Task: estimate the rev-vdW-DF2 result for *CH3CH(CH3)NCH → *CH3C(CH3)NCH + *H on NiAl(100) (Al-terminated).
Answer: C-H separation at the saddle point for the dissociating bond 1.57 Å, magnitude of the imaginary vibrational wavenumber at the saddle point, slab kept rigid 600 cm-1, net Bader charge of the adsorbate at the transition state -2.12 e and ZPVE correction to the forward barrier height -0.15 eV

Task: estimate the rev-vdW-DF2 result for the reaction Ni(dmap)2* → Ni(CH3N(CH3)CH2C(CH3)O)(dmap)* + H* on Ni/Si-terminated NiSi(010) (axes b < a < c) (dmap: 1-dimethylamino-2-propoxide) (remark: a much lower path may exist).
Answer: C-H separation at the saddle point for the dissociating bond 1.61 Å, magnitude of the imaginary vibrational wavenumber at the saddle point, slab kept rigid 372 cm-1, net Bader charge of the adsorbate at the transition state -0.94 e and ZPVE correction to the forward barrier height -0.18 eV

Q: What does rev-vdW-DF2 give for the reaction Rh(acac)(CO)2* → Rh(CH3C(O)CHC(CH2)O)(CO)2* + H* on Rh(211) precovered with 5.6 CH3 per nm² (1.78 nm² cell, acac: acetylacetonate)?
A: The C-H separation at the saddle point for the dissociating bond is 1.39 Å, the magnitude of the imaginary vibrational wavenumber at the saddle point, slab kept rigid is 599 cm-1, the net Bader charge of the adsorbate at the transition state is -0.62 e and the ZPVE correction to the forward barrier height is -0.14 eV.

Task: estimate the rev-vdW-DF2 result for HCOOH* dissociation to COOH* + H* on Br/Mo(321) with 6.3 Br atoms/nm² (slab cell with a surface area of 1.11 nm²).
Answer: C-H separation at the saddle point for the dissociating bond 1.28 Å, magnitude of the imaginary vibrational wavenumber at the saddle point, slab kept rigid 50 cm-1, net Bader charge of the adsorbate at the transition state -0.75 e and ZPVE correction to the forward barrier height -0.06 eV

Q: What does rev-vdW-DF2 give for the conversion of adsorbed HCOOH to adsorbed COOH plus adsorbed hydrogen on Ir(111) covered beforehand by 1.9 hfac per nm² (1.61 nm² cell, hfac: hexafluoroacetylacetonate)?
A: The C-H separation at the saddle point for the dissociating bond is 1.19 Å, the magnitude of the imaginary vibrational wavenumber at the saddle point, slab kept rigid is 244 cm-1, the net Bader charge of the adsorbate at the transition state is -0.07 e and the ZPVE correction to the forward barrier height is -0.08 eV.

Task: estimate the rev-vdW-DF2 result for the elementary step Pt(CH3)* + * → Pt(CH2)* + H* on Pt(111) (remark: the barrier may be too low, as DFT didn't follow the whole path).
Answer: C-H separation at the saddle point for the dissociating bond 1.44 Å, magnitude of the imaginary vibrational wavenumber at the saddle point, slab kept rigid 757 cm-1, net Bader charge of the adsorbate at the transition state 0.09 e and ZPVE correction to the forward barrier height -0.10 eV

Task: estimate the rev-vdW-DF2 result for the reaction CHCHC* → CCHC* + H* on Si-terminated HfSi(210) (axes b < c < a).
Answer: C-H separation at the saddle point for the dissociating bond 1.62 Å, magnitude of the imaginary vibrational wavenumber at the saddle point, slab kept rigid 1032 cm-1, net Bader charge of the adsorbate at the transition state -2.73 e and ZPVE correction to the forward barrier height -0.16 eV

Q: What does rev-vdW-DF2 give for the dissociation of adsorbed HCOOH into adsorbed COOH and H on the Ru(0001) surface precovered with 1.9 MeCp ligands per nm² (slab cell with a surface area of 1.59 nm²)?
A: The C-H separation at the saddle point for the dissociating bond is 1.38 Å, the magnitude of the imaginary vibrational wavenumber at the saddle point, slab kept rigid is 448 cm-1, the net Bader charge of the adsorbate at the transition state is -0.64 e and the ZPVE correction to the forward barrier height is -0.12 eV.

Q: What does rev-vdW-DF2 give for CH(ads) → C(ads) + H(ads) over Al-terminated Ni2Al3 (10-11)?
A: The C-H separation at the saddle point for the dissociating bond is 1.79 Å, the magnitude of the imaginary vibrational wavenumber at the saddle point, slab kept rigid is 1154 cm-1, the net Bader charge of the adsorbate at the transition state is -2.85 e and the ZPVE correction to the forward barrier height is -0.14 eV.

Q: What does rev-vdW-DF2 give for the reaction Cu(acac)* → Cu(CH3C(O)CHC(CH2)O)* + H* on Al/Cu-terminated θ-CuAl2(101) (acac: acetylacetonate)?
A: The C-H separation at the saddle point for the dissociating bond is 1.70 Å, the magnitude of the imaginary vibrational wavenumber at the saddle point, slab kept rigid is 1073 cm-1, the net Bader charge of the adsorbate at the transition state is -2.66 e and the ZPVE correction to the forward barrier height is -0.19 eV.